TaAl5 in P6322; DFT (PBE); near-Fermi-level density of states (DOS, window half-width ≈ 0.4 eV) 0.472 states/eV per atom
tetragonal Zr2TaC3 in No. 139, (0 0 1) face, 13.8 Å film; DFT (PBEsol); avg. NN distance r_NN 2.210 angstrom; separation of the film's two opposite outermost atomic planes 11.30 angstrom; minimum interatomic distance 2.176 angstrom
orthorhombic Nb2WCN2 in No. 38, Va_W^×, 30-atom cell; RPBE; near-Fermi-level density of states (DOS, window half-width ≈ 0.4 eV) 0.321 states/eV per atom
monoclinic BiSbGa2Te6 in No. 6, nanosheet, 1 layer; PBE+D3(BJ) (remark: doubtful); ionization energy 4.79 eV